Calculated properties

Hf0.75Zr0.25O2, tetragonal, S.G. P42/nmc, 6.25% of cation sites occupied by Si, stress-free, one quasi-random Hf23Zr7Si2O64 cell by r2SCAN+rVV10 (remark: the tetragonal cell is distorted, and is tetragonal only on average; the cell is held, and may deform if free) -> average transverse effective charge Z*T of Si 3.87 e, average transverse effective charge Z*T of Hf 5.23 e, average transverse effective charge Z*T of Zr 5.34 e, average transverse effective charge Z*T of O -2.58 e
polar orthorhombic (Pca21) Hf0.25Zr0.75O2 with Si on 6.25% of the cation sites, stress-free, one quasi-random Zr23Hf7Si2O64 cell by r2SCAN+rVV10 (remark: a more distorted form of the stress-free polar phase is lower) -> average transverse effective charge Z*T of Si 4.41 e, average transverse effective charge Z*T of Zr 5.33 e, average transverse effective charge Z*T of Hf 5.25 e, average transverse effective charge Z*T of O -2.63 e